DFT results

ωB97M-V//r²SCAN+rVV10 predicts that Hf(OMe)4 adsorbed on dried amorphous SiO2, with strained, exposed Si and 1.4 free OH per nm² (coverage 0.69 per nm², reacted: split into HfC3H9O3 (on O and Si) and CH3O (on Si), 1 Hf-O bond opened) (remark: the same calculation in r2SCAN+rVV10 missed its lab check; one small patch, and a learned potential made the glass; counts from the monomer, though the vapour can be largely dimers; the surface is metastable, as it has a lower form; other products may be lower) has a reactive adsorption energy from the gas (negative if exothermic) of -5.58 eV.
rev-vdW-DF2//r²SCAN+rVV10 predicts that EtSH adsorbed on bare AlN(10-10) (coverage 1.08 per nm², reacted: split into C2H5S (on Al) and H (on N), 1 S-H bond opened) (remark: not checked against measurements; other products may be lower) has a reactive adsorption energy from the gas (negative if exothermic) of -2.91 eV.
rev-vdW-DF2//r²SCAN+rVV10 predicts that SiH2Cl2(ads) on bare monoclinic-phase ZrO2(-111) (coverage 0.75 per nm², reacted: split into SiH2Cl (on O and Zr) and Cl (on Zr), 1 Si-Cl bond opened) (remark: not checked against measurements; other products may be lower) has a reactive adsorption energy from the gas (negative if exothermic) of -2.35 eV.
RPBE-D3//r²SCAN+rVV10 predicts that ZnEt2 adsorbed on Ge(100)-(2×1), with one H on each dimer atom (coverage 0.78 per nm², reacted: split into ZnC2H5 (on Ge) and C2H5 (on Ge), 1 Zn-C bond opened) (remark: not checked against measurements; other products may be lower) has a reactive adsorption energy from the gas (negative if exothermic) of -0.74 eV.
ωB97M-V//r²SCAN+rVV10 gives WCl5/α-Al2O3(0001) (clean surface) (coverage 0.73 per nm², reacted: split into WCl4 (on Al and O) and Cl (on Al), 1 W-Cl bond opened) (remark: not checked against measurements; other products may be lower) a reactive adsorption energy from the gas (negative if exothermic) of -3.56 eV.
rev-vdW-DF2 gives GaMe3 adsorbed on Ru(0001), with a quarter layer of O in hcp hollows (2×2) (coverage 0.99 per nm², reacted: split into GaCH3 (on Ru) and 2 × CH3 (on Ru), 2 Ga-C bonds opened) (remark: not checked against measurements; other products may be lower) a reactive adsorption energy from the gas (negative if exothermic) of -2.21 eV.
rev-vdW-DF2 gives GaMe3 adsorbed on bare Ni(111) (coverage 1.20 per nm², reacted: split into GaCH3 (on Ni) and 2 × CH3 (on Ni), 2 Ga-C bonds opened) (remark: the same calculation in r2SCAN+rVV10 missed its lab check) a reactive adsorption energy from the gas (negative if exothermic) of -2.50 eV.
r²SCAN+rVV10 predicts that BBr3 adsorbed on the clean Cu(111) surface (coverage 1.14 per nm², reacted: split into BBr2 (on Cu) and Br (on Cu), 1 B-Br bond opened) (remark: this method missed its lab check; other products may be lower) has a reactive adsorption energy from the gas (negative if exothermic) of -1.87 eV.
r²SCAN+rVV10 gives NO adsorbed on Si(100)-(2×1), with one Cl on each dimer atom (coverage 0.85 per nm², reacted: its N on 2 Si, its O on 1 Si, inserted into a surface bond, and in the surface 2 Si-Si bonds opened) (remark: not checked against measurements; other products may be lower) a reactive adsorption energy from the gas (negative if exothermic) of -1.46 eV.
RPBE-D3//r²SCAN+rVV10 predicts that AlMe3 adsorbed on fluorinated bixbyite In2O3(111), with 10.1 F per nm² (coverage 0.56 per nm², reacted: split into AlCH3 (on F) and C2H6 (unbound), 2 Al-C bonds opened and 1 C-C bond formed) (remark: not checked against measurements; electrons probably enter the slab's conduction band, so it's sensitive to the cell and method; one of several forms of this termination; counts from the monomer, though the vapour can be largely dimers; other products may be lower) has a reactive adsorption energy from the gas (negative if exothermic) of -4.95 eV.
r²SCAN+rVV10 gives GeCl4 adsorbed on TiN(111) terminated by a NH monolayer that continues the N sublattice (coverage 1.08 per nm², reacted: split into GeCl3 (unbound) and Cl (on Ti), 1 Ge-Cl bond opened) (remark: not checked against measurements; an idealized termination; other products may be lower) a reactive adsorption energy from the gas (negative if exothermic) of -1.69 eV.
rev-vdW-DF2 predicts that SOCl2 adsorbed on the clean Co(0001) surface (coverage 1.19 per nm², reacted: split into S (on Co), O (on Co) and 2 × Cl (on Co), 1 S-O and 2 S-Cl bonds opened) (remark: the same calculation in r2SCAN+rVV10 missed its lab check) has a reactive adsorption energy from the gas (negative if exothermic) of -7.20 eV.
ωB97M-V//r²SCAN+rVV10 predicts that SiH2I2 adsorption complex on hydroxylated wz-ZnO(10-10) (3.0 terminal OH/nm², 3.0 bridging OH/nm², 3.0 H2O/nm²) (coverage 0.75 per nm², reacted: split into SiOH3I (with OH from the surface, unbound) and I (on Zn), 1 I-Si bond opened) (remark: not checked against measurements; other products may be lower) has a reactive adsorption energy from the gas (negative if exothermic) of -2.06 eV.
rev-vdW-DF2//r²SCAN+rVV10 gives atomic Cl adsorbed on GaN(0001), with H on three in four of the top Ga atoms (coverage 0.95 per nm², reacted: on 1 Ga, H2 came loose from the slab, and in the surface 2 Ga-H bonds opened and 1 H-H bond formed) (remark: not checked against measurements; the slab has an unscreened polarization field; other products may be lower) a reactive adsorption energy from the gas (negative if exothermic) of -2.44 eV.
ωB97M-V//r²SCAN+rVV10 predicts that MoO2Cl2 adsorption on clean P4_2/mnm SnO2(110) (coverage 0.78 per nm², reacted: split into MoO2Cl (on O and Sn) and Cl (on Sn), 1 Mo-Cl bond opened) (remark: not checked against measurements; depends on the slab's thickness; other products may be lower) has a reactive adsorption energy from the gas (negative if exothermic) of -3.53 eV.
rev-vdW-DF2 gives the Br2/C54-TiSi2(001) adsorption system with a bare substrate (coverage 0.64 per nm², reacted: split into 2 × Br (on Ti), 1 Br-Br bond opened) (remark: not checked against measurements; the thin slab distorts; the surface is metastable, as it has a lower form) a reactive adsorption energy from the gas (negative if exothermic) of -5.06 eV.
ωB97M-V//r²SCAN+rVV10 gives HF adsorbed on fluorinated bixbyite Y2O3(111), with 3.1 bridging F per nm² (coverage 0.52 per nm², reacted: split into F (on Y) and H (on O), 1 F-H bond opened) (remark: not checked against measurements; other products may be lower) a reactive adsorption energy from the gas (negative if exothermic) of -2.41 eV.
ωB97M-V//r²SCAN+rVV10 gives SiH3(NMe2) adsorbed on bare Cu2O(111) (coverage 0.81 per nm², reacted: split into SiC2H8N (on Cu and O) and H (on Cu), 1 Si-H bond opened) (remark: not checked against measurements; other products may be lower) a reactive adsorption energy from the gas (negative if exothermic) of -2.62 eV.
rev-vdW-DF2//r²SCAN+rVV10 gives CF3COOH adsorbed on Si0.5Ge0.5(100)-(2×1), with one H on each dimer atom (coverage 0.82 per nm², reacted: C2H2O2F3 (with H from the surface, on Si)) (remark: not checked against measurements; one random arrangement of the alloy; other products may be lower) a reactive adsorption energy from the gas (negative if exothermic) of -1.38 eV.
vdW-DF2 predicts that Pt(MeCp)Me3 adsorbed on bare RuAl(110) (coverage 1.00 per nm², reacted: split into PtC8H12 (on Al and Ru), CH3 (on Al and Ru) and H (on Ru), 4 Pt-C and 1 C-H bonds opened) (remark: the same calculation in r2SCAN+rVV10 missed its lab check; other products may be lower) has a reactive adsorption energy from the gas (negative if exothermic) of -1.39 eV.
RPBE gives MeSH adsorbed on bare β-Mo2N(001) (coverage 0.69 per nm², reacted: split into CH3S (on Mo) and H (on Mo), 1 S-H bond opened) (remark: the same calculation in r2SCAN+rVV10 missed its lab check; the surface is metastable, as it has a lower form; other products may be lower) a reactive adsorption energy from the gas (negative if exothermic) of -1.80 eV.
r²SCAN+rVV10 gives AlHMe2 adsorbed on bare Ir(111) (coverage 0.98 per nm², reacted: split into AlCH3 (on Ir), H (on Ir) and CH3 (on Ir), 1 Al-H and 1 Al-C bonds opened) (remark: this method missed its lab check; counts from the monomer, though the vapour can be largely dimers; other products may be lower) a reactive adsorption energy from the gas (negative if exothermic) of -3.95 eV.
r²SCAN+rVV10 predicts that atomic N adsorbed on 4H-SiC(0001), with one H on each top Si atom (coverage 1.02 per nm², reacted: NH (with H from the surface, on Si)) (remark: not checked against measurements; other products may be lower) has a reactive adsorption energy from the gas (negative if exothermic) of -3.68 eV.
ωB97M-V//r²SCAN+rVV10 gives acetylacetone (enol) adsorbed on hydroxylated β-Ga2O3(010), with 5.8 terminal OH and 5.8 bridging OH per nm² (coverage 0.73 per nm², reacted: split into C5H7O2 (on Ga) and H (on O), 1 O-H bond opened) (remark: not checked against measurements; other products may be lower) a reactive adsorption energy from the gas (negative if exothermic) of -1.26 eV.